We ran OFR2 on YPd2Al (P63/mmc) (at 3 GPa) and found that its density of states within about 0.2 eV of the Fermi level is 0.559 states/eV per atom.
We ran LDA on rutile TiO2 (+5.4% shear strain between [110] and [001]) and found that its energy relative to the unstrained cell is 11.61 meV/atom and its shear stress is 6.827 GPa.
When CrB-type VB (Cmcm) (-2.4% uniaxial strain along [010]) is calculated with PBEsol+DMFT, the largest lasting moment of a d shell in the paramagnet is 0.094 μB, the largest instantaneous moment of a d shell is 1.760 μB and the mass enhancement of the quasiparticles is 1.172.
We ran r²SCAN on Ga2AlPSb2 (P3m1) (-1% biaxial strain in the (10-10) plane) and found that its lattice constant c is 10.20 Å, its density is 4.734 g/cm³, its mean distance to the nearest neighbour is 2.497 Å, its shortest distance from Ga to its first shell of neighbours is 2.346 Å, its longest distance from Ga to its first shell of neighbours is 2.636 Å and its strain normal to the (10-10) plane is 0.640 %.
We ran PBEsol on Bi2Sn2O7 (C2/m) and found that its lowest optical phonon at the zone centre (negative if imaginary) is 53.97 cm⁻¹, its mean electronic relative permittivity is 5.016 and its long-wavelength refractive index (mean over directions) is 2.240.
When Ag5In (P-6m2) is calculated with optB86b-vdW, the density of states within about 0.2 eV of the Fermi level is 0.277 states/eV per atom.
When Zn2Sb2O7 (C2/m) is calculated with PBEsol, the static permittivity is 12.1.
When SrSeO4 (I4_1/amd) is calculated with PET-OMAD-S (machine-learned potential), the mean lattice thermal conductivity at 300 K is 4.250 W/(m K), the lattice thermal conductivity across the c axis at 300 K is 2.925 W/(m K), the lattice thermal conductivity along the c axis at 300 K is 6.901 W/(m K) and the mean lattice thermal conductivity at 300 K with a single isotope of each element is 4.284 W/(m K).
We ran MACE-MPA-0 (machine-learned potential) on VCrC (P3m1) (on the lattice of HfCrC) (remark: without LO-TO splitting) and found that its top optical phonon is 523 cm⁻¹.
We ran SevenNet-l3i5 (machine-learned potential) on ZnAlPO (Pca21) (remark: without LO-TO splitting) and found that its top optical phonon is 586 cm⁻¹.
We ran PET-MAD-S 1.6 (machine-learned potential) on SrSnSe2 (Cm) and found that its lowest optical phonon at the zone centre (negative if imaginary) is -42.76 cm⁻¹.
When NaKZnS2 (P3m1) is calculated with HSE06 (remark: doubtful), the hole mass (harmonic mean over directions) is 1.907 m_e.